DFT results

Calculations on cubic Mg6HfS8 (Fm-3m) with r²SCAN yield a compression modulus of 69 GPa. Calculations on monoclinic CrTi7S24 (Cm) with a learned potential, harmonic, on a structure that the potential relaxed and DFT didn't yield a lowest Γ-point optical phonon frequency from a machine-learned potential (negative if imaginary) of 80 1/cm, a MLIP highest zone-center phonon frequency without the non-analytical correction of 580 1/cm, a phonon ω_min over cell-doubling q (ML potential, < 0 if imaginary) of 23 1/cm, a largest imaginary phonon frequency from a machine-learning potential (given as negative, 0 if none) of 0 1/cm, a highest phonon wavenumber calculated with a machine-learning force field of 582 1/cm and an average vibrational frequency calculated with a machine-learned force field of 263 1/cm. Calculations on rock-salt zinc oxide with r2SCAN+rVV10 yield a formation energy of -1.59 eV atom⁻¹. Experimentally, ZnO (zincite, P63mc) has a formation enthalpy of -348.3 kJ/mol, or -1.805 eV/atom (298 K). Calculations on Bi3InO6 (R-3) (no spin) with r2SCANh yield a formation energy of -1.33 eV atom⁻¹.